Simulation summary

amorphous SiO2 with 4.1 OH groups per square nanometer, reaction O-H* + (O)2ZrCl2* → (O)3ZrCl* + HCl (later ligand exchange; following O-H* + ZrCl4 → O-ZrCl3* + HCl and then O-H* + O-ZrCl3* → (O)2ZrCl2* + HCl; the grafted Zr is bonded to two O and one OH of the surface), 1.45 nm² simulation cell; ωB97M-V//r²SCAN+rVV10 with a CCSD(T) cluster correction (remark: not checked against measurements; one patch of a glass that a learned potential made); reaction energy (to the separated products): 1.22 eV; reaction energy (to the adsorbed products, before desorption): 0.71 eV; desorption energy of the gaseous product: 0.51 eV
NH2/NH-terminated β-Si3N4(0001) (6.0 NH2/nm², 6.0 NH/nm²), etch step (*N)2(*NH)Si(OCH3) + HF(g) → (*N)2SiF(OCH3)···*NH2 (HF adding across the Si-N back bond (to *NH)), lateral cell size: 1.50 nm²; transition-state theory on r²SCAN+rVV10 (remark: this method missed its lab check on barriers); log10 of the rate of crossing the barrier in s⁻¹ (from the gas at 1 Torr, per free site, 250 °C): -4.2; log10 of the rate of crossing the barrier in s⁻¹ (from the gas at 1 Torr, per free site, 600 °C): -1.6; log10 of the rate constant of crossing the barrier in s⁻¹ (from the adsorbed state, 25 °C): -11.6; log10 of the rate constant of crossing the barrier in s⁻¹ (from the adsorbed state, 250 °C): -1.3; log10 of the rate constant of crossing the barrier in s⁻¹ (from the adsorbed state, 600 °C): 4.2
amorphous InGaZnO4 (a-InGaZnO4), O atom (bonded to 2 Ga and 1 Zn; to 2 Ga and 2 Zn without the defect; 3.35 Å from the defect) at an O vacancy (charge +2; the missing O was bonded to 1 In, 1 Ga and 2 Zn; nearest metals Zn at 1.9 Å, Ga at 2.4 Å, Zn at 2.5 Å, In at 2.6 Å and Ga at 3.4 Å); HSE06 on r²SCAN geometries (remark: such values missed their lab check; a learned potential made the glass; includes a lasting rearrangement of the glass); quadrupole coupling C_Q of ¹⁷O: -5.29 MHz
rock-salt MgO supercell with 2 of its 16 Mg atoms replaced by Be, (001)-oriented film, -1% biaxial epitaxial strain, one SQS supercell, P1 symmetry, apc ≤ bpc; r²SCAN+rVV10 (remark: this method missed its lab check; r2SCAN+rVV10 missed a lab check of how strain shifts anatase's soft mode); soft-mode frequency along a: 474 cm-1; soft-mode frequency along b: 419 cm-1; soft-mode frequency along c: 409 cm-1; soft-mode share of the ionic permittivity along a: 0.12; soft-mode share of the ionic permittivity along b: 0.10; soft-mode share of the ionic permittivity along c: 0.08
Si(100)-(2×1) with H-Si-Si-H surface dimers, reaction Si-H* + SiPh(OMe)3 → Si-SiPh(OMe)2* + MeOH (ligand exchange on a hydrogen-ended surface), 1.18 nm² simulation cell; r²SCAN+rVV10 (remark: not checked against measurements); activation barrier (from the adsorbed state): 1.87 eV; transition-state energy (relative to the separated reactants): 1.37 eV; reverse barrier (from the adsorbed products): 1.10 eV; overall barrier (largest rise from any state to a later one, desorption included): 1.87 eV
wurtzite AlN (P63mc), interstitial Si, charge +2, no free-carrier scattering, 1e20 defects/cm³, averaged over directions; r²SCAN + T-matrix and Boltzmann transport (remark: this method missed its lab check on dopants that give free carriers; the defect's scattering is probably a little low; rough, as a distortion around the defect is nearly unstable); lattice thermal conductivity at 300 K (with only the defect's force-constant change, as if it had no mass): 121 W/(m K)
gas-phase dissociative electron attachment e⁻ + PHMe → PMe⁻ + H; B2GP-PLYP-D3(BJ)//ωB97X-D3(BJ) (remark: not checked against measurements); thermochemical threshold energy at 0 K: 2.59 eV
Co(cyclo[CCHCHCHCH])(CO)2/Co(0001); rev-vdW-DF2 (remark: some starts fell apart, so it may be short-lived); net Bader charge on the adsorbate: -1.17 e; work function change on adsorption (one adsorbate per 1.33 nm²): -0.26 eV; highest harmonic wavenumber of the adsorbate: 3085 cm-1
gas-phase dissociative ionization e⁻ + SiHMe2 → SiMe2 + H⁺ + 2 e⁻; CCSD(T)//ωB97X-D3(BJ) (remark: not checked against measurements); thermochemical threshold energy at 0 K: 16.39 eV
cation–anion codoped Pca2₁ HfO2 (Al on 3.12% of cation sites, F on 1.56% of anion sites), cell and ions relaxed to zero stress, single Hf31AlO63F SQS cell, single-domain state, 1 along the long axis, 3 along P measured from the fluorite phase; LDA (remark: not checked against measurements); elastic constant C11: 407 GPa; elastic constant C22: 410 GPa; elastic constant C33: 401 GPa; elastic constant C23: 139 GPa; elastic constant C13: 126 GPa; elastic constant C12: 161 GPa
Ge(111), with one H on each top Ge atom, etch step (*Ge)SiH2F + H(g) → *Ge• + SiH3F(g) (H• breaking the last Si-Ge back bond, from the Si side), 1.25 nm² cell; HSE06-D3(BJ)//r²SCAN+rVV10 (remark: not checked against measurements); adsorption energy before reaction (negative if bound): 0.01 eV; reaction energy (from the separated reactants to the separated products): -1.03 eV; reaction energy (from the separated reactants to the adsorbed products, before desorption): -1.32 eV; desorption energy of the gaseous product: 0.29 eV
H at an interstitial site in amorphous In-Ga-Zn oxide (In:Ga:Zn = 1:4:1 at. ratio), mean over 8 sites with 1 Ga + 1 Zn around the site, Fermi level at the conduction band minimum, against ½H2; HSE06 (remark: a learned potential made the glass; not checked against measurements); formation energy (charge -1, counting only the hydride at -1): 0.79 eV
the reaction Al(C2H5)I* → Al(C2H5)* + I* on Al-terminated γ-TiAl(110); r²SCAN+rVV10//rev-vdW-DF2 (remark: the same calculation in rev-vdW-DF2 missed its lab check; the slab's lower magnetic state isn't used); activation barrier from the adsorbed reactant: 0.05 eV
surface reaction Mo(CO)2_ads → Mo(CO)_ads + CO_ads over Mo(110); harmonic transition-state theory on optB88-vdW//rev-vdW-DF2 (remark: the same calculation in rev-vdW-DF2 missed its lab check on barriers; an earlier saddle may be higher; the saddle is mainly another motion than the bond's breaking); log10 of the forward rate constant in s⁻¹ (200 °C): 9.0; log10 of the forward rate constant in s⁻¹ (300 °C): 9.7; log10 of the forward rate constant in s⁻¹ (400 °C): 10.2; log10 of the backward rate constant in s⁻¹ (300 °C, per site at unit coverages): 12.6
O-adsorbed Al(110) (θ = 2.2 O/nm², initially adsorbate-free surface), reaction H2O(g) → O(surface) + H2(g), in-plane supercell area: 0.90 nm2; RPBE//r²SCAN+rVV10 (remark: r2SCAN+rVV10 missed its lab check); mean reaction energy (from zero up to this coverage): -1.31 eV
HI adsorbed on the hydroxylated (0001) surface of α-Al2O3, with 15.3 bridging OH groups per nm², coverage 0.73 per nm², reacted: split into I (unbound) and H (on O), 1 I-H bond opened; rev-vdW-DF2//r²SCAN+rVV10 (remark: not checked against measurements; other products may be lower); reactive adsorption energy from the gas (negative if exothermic): -1.12 eV
gas-phase dissociative electron attachment e⁻ + Ag(MeCp) → Ag⁻ + MeCp; PBE0-D3(BJ)//ωB97X-D3(BJ) (remark: not checked against measurements); thermochemical threshold energy at 0 K: 0.21 eV
wurtzite GaN containing 16.7 at.% scandium relative to total cations, fully relaxed, single Ga40Sc8N48 SQS; r²SCAN+rVV10 (remark: not checked against measurements); electromechanical coupling kt²: 4.3 %
P-doped silica glass (PSG, atomic P/Si = 1/8, Si32P4O74 supercell), reaction P-O + HCl → P-Cl + H-O of one molecule with one P-O bond, local environment of one typical 1.57 Å bond: 4 O around the attacked P, 1 P and 1 Si around the departing O, with a 134° bond angle at the latter; r²SCAN on r²SCAN+rVV10 geometries (remark: barely checked against measurements; the glass is a bond-switching model; probably about 0.2 eV too low, to judge by coupled cluster on molecules); transition-state energy (relative to the free gas and the empty glass): 2.44 eV; activation barrier (from the molecule's lowest state beside the bond): 2.62 eV
SnO (monolayer, free-standing), defect: V_Sn; dielectric-dependent range-separated hybrid r²SCAN (remark: such values missed their lab check); transition level above valence band (-1/-2): 2.86 eV; transition level below conduction band (-1/-2): 2.76 eV; transition level relative to the vacuum level (-1/-2): -4.19 eV
lone niobium atom on a free-standing one-layer 1T-PtS2 membrane with one missing S atom in the top face; rev-vdW-DF2 on r²SCAN+rVV10 geometries (remark: not checked against measurements; a trap on the path costs more to leave; from below, a trap on the path costs more to leave; assumes that the spin changes freely); barrier to pass through the sheet from where it lands (from above): 0.86 eV; barrier to pass through the sheet from where it lands (from below): 0.00 eV
reaction MoClBr2(g) + e⁻ → MoBr2(g) + Cl⁻(g); ωB97M-V//ωB97X-D3(BJ) (remark: not checked against measurements); thermochemical threshold energy at 0 K: 0.30 eV
hydrogenated amorphous silicon carbon nitride (SiCN:H) with 21 at.% H (model composition Si46N32C26H28), reaction Si-H + NH3 → Si-NH2 + H2 of one molecule with one Si-H bond, at one 1.49 Å bond picked for a low product, with the attacked Si bonded to 1 H, 2 N and 1 C, and the leaving H to 1 Si; rev-vdW-DF2 on r²SCAN+rVV10 geometries (remark: barely checked against measurements; the glass is a bond-switching model; this glass's gap and easiest reactions may be those of defects; probably about 0.2 eV too low, to judge by coupled cluster on molecules); transition-state energy (relative to the free gas and the empty glass): 0.96 eV; activation barrier (from the molecule's lowest state beside the bond): 1.29 eV
InGaZnO4 (R3m) with Ta on 11.1% of the Ga sites (1.4×10²¹ cm⁻³), crystal with Ga and Zn in separate layers, periodic array of neutral dopants, at the undoped r2SCAN lattice, no spin-orbit coupling; HSE06 on r²SCAN geometries (remark: not checked against measurements); mean energy of the Ta d level in the conduction band (above the valence band edge): 5.57 eV; bottom of the Ta d level in the conduction band (above the valence band edge): 5.25 eV; top of the Ta d level in the conduction band (above the valence band edge): 5.97 eV; filling of the Ta d level in the conduction band: 0.0 %; share on Ta of the Ta d level in the conduction band: 60 %
dissociative electron attachment to gas-phase RuF producing Ru⁻ and F; B2GP-PLYP-D3(BJ)//ωB97X-D3(BJ) (remark: not checked against measurements; includes a large, rough spin-orbit shift; an atom's spin-orbit lowering may be too small); thermochemical threshold energy at 0 K: 3.41 eV
gas-phase reaction AlH2(MeCp) → AlH + cyclo[C(CH3)CHCH2CHCH]; RPBE//PBE0-D3(BJ) (remark: not checked against measurements); reaction enthalpy at 298 K: 170.3 kJ/mol
chlorine at a coherent Σ3 (111)[1-10] twin boundary in face-centered cubic copper, Cu-site substitution, solute areal density 3.01 nm⁻²; LAK + Landauer transport (remark: the same calculation in r2SCAN missed its lab check on pure metals' clean boundaries; the solute hardly binds there; the solute's site lies off the boundary plane; may not be converged); specific resistance added to the clean boundary's: 0.492 fΩ m²; specific resistance: 0.517 fΩ m²; mean electron reflection probability: 36.6 %; Landauer conductance per area: 0.7067 ×10¹⁵ S/m²
isolated slab with 6 metal-atom layers built from bulk P21/c Hf0.5Zr0.5O2 in the (010) orientation, Hf/Zr alternating plane by plane, εxx = εyy = -1.5%, unpassivated; LDA on r²SCAN+rVV10 geometries (remark: not checked against measurements); surface energy (mean of both faces, relative to the equally strained crystal): 1.62 J/m²; energy relative to the bulk monoclinic (P21/c) phase without strain: 431.0 meV per cation; energy of the equally strained crystal that it was cut from relative to the bulk monoclinic (P21/c) phase without strain: -2.2 meV per cation; magnitude of the difference between its faces' vacuum levels: 0.03 eV
the aqueous cleavage of the Ga-P bond of Ga(OH)2(H2O)-PH2 (a cluster model of GaP) by HF, no further explicit waters, etchant at 1 mol/L, a path on which the metal first binds the new group; r²SCAN-D4/SMD//B3LYP-D4 (remark: this method missed its lab check; includes the metal's uptake of water; the metal may hold too few waters); Gibbs energy of the product complex relative to the separated reactants (25 °C): -41.3 kJ/mol
Ga_Ge substitutional impurity in free-standing monolayer GeS with a puckered honeycomb lattice; rev-vdW-DF2 (remark: such values missed their lab check); transition level above valence band (+1/0): 0.38 eV; transition level below conduction band (+1/0): 1.27 eV; transition level relative to the vacuum level (+1/0): -4.77 eV; transition level above valence band (0/-1): 0.84 eV; transition level below conduction band (0/-1): 0.81 eV; transition level relative to the vacuum level (0/-1): -4.32 eV
gaseous NbBr, name: niobium monobromide; ωB97M-V//ωB97X-D3(BJ); Nb 4d share of the orbital emptied by vertical ionization: 81 %; Br 4p share of the orbital emptied by vertical ionization: 14 %; share of the orbital emptied by vertical ionization that lies outside the free atoms' occupied shells: 5 %; root-mean-square radius of the orbital emptied by vertical ionization: 1.5 Å
gas-phase reaction V(NMe2)4 + H2O → V(NMe2)3(OH) + HNMe2; transition-state theory on r²SCAN-D4//PBE0-D3(BJ) (remark: not checked against measurements; the barrier from the reactants' complex may be much higher); log10 of the rate per molecule in s⁻¹ under 100 Pa of the co-reactant (200 °C): 1.4; log10 of the rate per molecule in s⁻¹ under 100 Pa of the co-reactant (300 °C): 1.6; log10 of the rate per molecule in s⁻¹ under 100 Pa of the co-reactant (400 °C): 1.8